In the lab, AgGaTe2 (I-42d) shows a band gap of 1.32 eV (chalcopyrite, 298 K, direct) and a density of 6.08 g/cm³ (chalcopyrite, 298 K). HSE06 gives chalcopyrite silver gallium telluride a theoretical E_g (direct) of 1.19 eV and a calculated density of 5.82 g/cc.
r2SCAN+U gives Cr₅O₁₂ (R3̄, no. 148) a CBM effective mass of 8.62 m0.
Boltzmann equation in PET-MAD, on a structure that the potential relaxed and DFT didn't predicts that LiCu2VS4 (P-42m) (temperature: 300) has a MLIP-BTE ⟨κ_lat⟩ at room temperature of 7.62 W m-1 K-1, a highest principal lattice thermal conductivity at room temperature from the Peierls–Boltzmann equation with a machine-learned force field of 9.81 W m-1 K-1, a lowest principal lattice thermal conductivity (LTC) at room temperature from a phonon BTE calculation with a machine learning potential (MLP) of 3.23 W m-1 K-1, a highest-to-lowest directional ratio of lattice thermal conductivity κ_l at room temperature obtained by solving the BTE with a machine learning potential (MLP) of 3.03, a mean phonon thermal conductivity κ_ph at room temperature for isotopically pure material (Boltzmann transport, machine-learned force field) of 7.68 W m-1 K-1 and a phonon ⟨Γ/ω⟩ at room temperature (MLIP, BTE) of 2.0 %.
r2SCAN+rVV10 predicts that CaSiHF₇ (Cm, no. 8) has a formation energy per atom of -3.35 eV/atom.
r2SCAN+rVV10 predicts that NH₄NaI₂ (F4̄3m, no. 216) has a magnetic moment of 0.00 Bohr magnetons per atom.
r2SCAN+rVV10 predicts that Li2CaSn (Fm-3m) has a magnetic moment of 0.00 Bohr magnetons per atom.
r2SCAN gives HfCsF₅ (P4/mmm, no. 123) a volume of 21.6 Å3/atom.
phonons alone in PBEsol, at 300 K predicts that Pt₂KTe₂ (P6₃/mmc, no. 194) has a 300 K mean free path of conduction electrons of 10.3 nm.
HSE06 gives Li2CaTeI2 (I4/mmm) a theoretical E_g of 3.15 eV.
Experiment gives SnTe (NaCl structure (B1), Fm-3m) a formation enthalpy of -61.2 kJ/mol (298 K). vdW-DF-cx gives tin telluride (Pnma, no. 62) a formation energy per atom of -0.26 eV/atom.
r2SCAN gives Ga₈LaCa₃ (P6/mmm, no. 191) a calculated density of 4.88 g/cc, a ΔE vs. competing phases of 14 meV/atom, an energy of cohesion of 3.38 eV/atom and a density of states at the Fermi level of 0.35 per eV per atom.
anisotropic Eliashberg theory in PBEsol gives PtMg₂ (I4/mcm, no. 140) a superconducting critical temperature T_c (anisotropic Migdal–Eliashberg) of 0.0 K.